cubic LiCaCoH6 (No. 216), (110) slab, 9.4 Å film; hybrid DFT (HSE06); surface energy per unit area 0.56 J m⁻²
monoclinic Pb3Zn2S5 (No. 12), (010) slab, 8.2 Å film; HSEsol+SOC (remark: doubtful: it includes the strain energy of another functional's geometry); surface energy per unit area 0.21 J m⁻²
monoclinic AgBi2S3Cl (No. 11), (010) slab, 7.9 Å film; PET-OMat-S (machine-learned potential); surface energy per unit area 0.24 J m⁻²
triclinic RuP3 (No. 2), (001) slab, 18.1 Å film; DFT (r2SCAN); surface energy per unit area 1.88 J m⁻²
FeCo3 (R-3m), (11-20) surface, 7.4 Å film; SevenNet-0 (machine-learned potential); surface energy per unit area 2.35 J m⁻²
hexagonal TiGe2 (No. 180), (0001) slab, 11.3 Å film; DFT (r2SCAN); surface energy per unit area 1.59 J m⁻²
Ti6CO2 (Pnnm), (001) surface, 8.9 Å film; hybrid DFT (HSE06) (remark: doubtful: it includes the strain energy of another functional's geometry); surface energy per unit area 2.03 J m⁻²
beta-ZrSi (Cmcm), (100) surface, 9.3 Å film; AM05 (remark: doubtful: it includes the strain energy of another functional's geometry); surface energy per unit area 2.62 J m⁻²